DFT results

Within r2SCAN meta-GGA, Na4BaP2 (R-3m) (on the lattice of Na4RaP2) (remark: without LO-TO splitting) is found to have a highest-frequency Γ mode without LO–TO splitting of 242 cm-1.
Within r2SCAN meta-GGA, AgInSn (Ima2) is found to have a DOS within ~0.4 eV of E$_{F}$ of 0.380 states/eV per atom and a mixing enthalpy with respect to I4/mcm AgIn$_{2}$ and I4/mcm AgSn$_{2}$ of -6.167 meV per atom.
Al$_{2}$MgSrZn$_{2}$ (P$\bar{3}$m1) was studied in WC, where its DOS within ~0.2 eV of E$_{F}$ equals 0.391 states/eV per atom.
HfV3S3Se5 (Pm) (on the lattice of HfPt3S3Se5) was studied in r2SCAN+D3(BJ), where its mean nearest-neighbour (NN) spacing equals 2.454 angstrom and its mean bond length between the V site and its 6 nearest neighbours equals 2.505 angstrom.
Al$_{3}$Ir$_{2}$La (P6/mmm) was studied in HSEsol, where its calculated E$_{g}$ equals 0.00 eV.
MgPd$_{2}$Pt (P4/mmm) ((001) biaxial strain, ε = +1%) was studied in vdW-DF-cx, where its DOS within ~0.2 eV of E$_{F}$ equals 0.947 states/eV per atom, its mean Fermi speed equals 3.697 10⁵ m/s, its total energy per atom referenced to zero strain equals 0.657 meV per atom and its average in-plane stress (tensile positive) equals 0.972 GPa.
Within r2SCAN meta-GGA, CoGaGe (F$\bar{4}$3m) is found to have a formation energy from the elements of -0.07 eV atom⁻¹.
HfS$_{3}$SeTa (P3m1) was studied in rVV10 (remark: without LO-TO splitting), where its highest-frequency Γ mode without LO–TO splitting equals 333 cm-1.
Within PET-OMat-S (machine-learned potential), InAlP2 (I-42d) (remark: without LO-TO splitting) is found to have a highest-frequency Γ mode without LO–TO splitting of 427 cm-1.
Within GGA-PBEsol, Ba2SrAs2 (P-3m1) is found to have a bulk modulus K of 34 GPa.
Within r2SCAN meta-GGA, wurtzite cadmium oxide (+4.5% (10$\bar{1}$0) biaxial strain, out-of-plane dimension fixed) is found to have a lowest Γ-point phonon frequency excluding acoustic modes (imaginary reported as negative) of 63.21 cm-1.
CdMgSSe$_{2}$Zn (C2) was studied in PET-OMAD-S (machine-learned potential), where its formation energy from the elements equals -0.85 eV atom⁻¹.
Within GGA-PBEsol, HgK$_{2}$Se$_{4}$Si (I$\bar{4}$2m) (-2.4% [001] uniaxial strain) is found to have a calculated lowest direct bandgap of 1.940 eV.
Within r2SCAN meta-GGA, CdHg$_{2}$STe$_{3}$Zn (Amm2) is found to have an average distance between Hg and its 4 nearest neighbours of 2.780 angstrom.
Within GGA-PBEsol, Ge$_{2}$Pt$_{5}$RuSi (Amm2) is found to have a room-temperature resistivity of 45.8 micro-ohm cm.
MgNi$_{3}$S$_{4}$ (P$\bar{4}$3m) was studied in PBEsol+DMFT, where its calculated E$_{g}$ equals 0.00 eV.